Simulation summary

When an O atom (bonded to 2 In and 1 Ga at 1.90 to 2.07 Å) in low-density amorphous InGaZnO4 (4.75 g/cm³) (defect-free, quenched sample 8) is calculated with HSE06 on r²SCAN geometries (remark: such values missed their lab check; a learned potential made the glass), the ¹⁷O quadrupolar coupling constant C_Q is 5.73 MHz.